C16 Ca4 Cs1 Hg2 Tl1 (P-3m1) / r2SCAN+rVV10 / mass per unit volume: 4.67 g/cm³ / E_hull (compound itself excluded from the hull): 48 meV atom⁻¹ / E_coh: 5.86 eV/atom / DOS at the Fermi level: 0.24 per eV per atom